Computed values

crystal & case & functional & remark & distance between the projectile and the closest atom at time 1 fs [angstrom] & distance between the projectile and the closest atom at time 6 fs [angstrom] & distance between the projectile and the closest atom at time 11 fs [angstrom] & distance between the projectile and the closest atom at time 16.1 fs [angstrom] & distance between the projectile and the closest atom at time 21.2 fs [angstrom] & distance between the projectile and the closest atom at time 22.6 fs [angstrom] \\
\hline
structurally rearranged amorphous Si$_{3}$N$_{4}$ surface bearing NH$_{2}$ and NH groups & one impact of a neutral 35 eV Ar atom, incident along the normal, aimed at a point 0.1 Å from the highest Si atom, on a line that passes 0.60 Å from H 0.7 Å above the top and 0.66 Å from N at the top, slab at 0 K, depths below the host's highest atom, negative above it & r2SCAN molecular dynamics & one trajectory, not a mean; a learned potential made the glass & 2.98 & 2.35 & 1.77 & 1.56 & 1.68 & 1.69 \\